| Crystal | Symmetry | Case | Method | Remark | net magnetization [μB/atom] |
|---|---|---|---|---|---|
| Cu4Ni5Co | P4/mmm | -1.6% uniaxial strain along [100] | DFT (PBEsol) | - | 0.29 |
| V2ZrSe4Te2 | P3m1 | spins alternating (10-10) planes | HSE06 hybrid DFT | - | 0.00 |
| Pt5Co2Mn | Cmmm | - | DFT-LDA | - | 1.00 |
| In2CoSc3 | P4/mmm | at 15 GPa | WC | - | 0.00 |
| Ni3PdCo2 | P2/m | - | r2SCAN meta-GGA | - | 1.05 |
| Pd3CoFe4B4 | Amm2 | - | r2SCAN meta-GGA | - | 0.97 |
| FeCaSb2O6 | R3 | - | HSE12s | - | 0.40 |
| PtMn5 | C2/m | - | DFT (PBEsol) | doubtful | 0.18 |